1. MnFe6In4SnO18 (space group P312): r2SCAN+U magnetisation with non-collinear order allowed 0.13 T, m_net per magnetic atom (spins free to rotate) 0.56 Bohr magnetons
2. Fe7Al (space group R-3m): r²SCAN incompressibility 161 GPa
3. ScHSe (space group P-6m2): HSE calculated bandgap energy 1.47 eV
4. Ga2GeSb (space group R3m): r2SCAN+rVV10 magnetic moment per atom 0.00 μB/atom
5. Ti2RuO6 (space group Pmn2_1): r2SCANh calculated minimum direct band gap 1.26 eV, density 5.20 g cm⁻³, formation energy with respect to competing phases 30 meV per atom
6. W4Tc(1 0 5) surface (space group P4_2/mmc): r²SCAN surface energy σ 3.71 J/m2
7. Zr6Mn7 (space group C2/m): r²SCAN (remark: the magnetic order is undecided) largest site-resolved magnetic moment 3.38 Bohr magnetons, μ_0M_s 0.34 T, absolute spin polarisation at the Fermi level 10 %
8. Pa2AlC2 (space group P4/nmm): r²SCAN V/N 16.6 A^3/atom